First-principles data

Within PBE, rock salt lanthanum monoselenide (Fm3̄m, no. 225) is found to have a K0 of 70 GPa. As measured, it has a bulk modulus of 74 GPa.
half-Heusler YNiSb was studied in PET-OMAD-S (machine-learned potential), where its K0 equals 97 GPa.
TiNiGe half-Heusler was studied in PBE, where its K0 equals 146 GPa.
intermetallic MgPt (P6̄m2, no. 187) was studied in PET-OMAD-S (machine-learned potential), where its K0 equals 120 GPa.